* Cs2Tl3InBr6 in C2/m: r2SCAN+rVV10 electron effective mass along the c axis 0.34 m_0, effective electron mass in the b direction 0.35 m_0, effective mass of electrons normal to the (100) plane 14 m_0
* Ca4As3 in Pbam: r2SCAN+rVV10 electron effective mass along the c axis 0.21 m_0, electron effective mass along the a axis 4.6 m_0, effective electron mass in the b direction 5.2 m_0
* AgHoTe2 in P-42_1m: r2SCAN+rVV10 in-plane (ab) electron effective mass 0.78 m_0, electron effective mass along the c axis 0.27 m_0
* SrCa2S3 in Immm: r2SCAN electron effective mass along the a axis 0.43 m_0, effective electron mass in the b direction 0.43 m_0, electron effective mass along the c axis 0.44 m_0